transition-state theory on r²SCAN+rVV10 predicts that the reaction O-H* + Si2Cl6 → O-SiCl3* + SiHCl3 (first ligand exchange; SiCl3 = trichlorosilyl) on SiO₂ (amorphous, OH coverage 4.1 nm⁻²) (1.45 nm² surface cell) (remark: this method missed its lab check on barriers; a lower path may exist; one patch of a glass that a learned potential made) has a log10 surface reaction rate constant (s⁻¹, from the adsorbed state, 300 °C) of -2.1 and a log10 surface reaction rate constant (s⁻¹, from the adsorbed state, 400 °C) of -0.1.